DFT results

Calculations on B on As's site in InAl3As4 (P-43m) (an ordered alloy) with hybrid DFT (HSE06) yield a nearest-neighbor B-Al distance (charge state 0) of 2.14 Å, a B off-site displacement, q = 0 of 0.32 Å, a nearest-neighbor B-Al distance (charge state -1) of 2.13 Å, a B off-site displacement, q = -1 of 0.09 Å, a nearest-neighbor B-Al distance (charge state -2) of 2.09 Å and a B off-site displacement, q = -2 of 0.03 Å.